Crystal  Space group  Functional  Refractive index n from the PBEsol ion-clamped permittivity  Minimum phonon energy ħω at q = k_CBM − k_VBM [meV]
SrAlSnH  No. 156  DFT (PBEsol)  4.13  7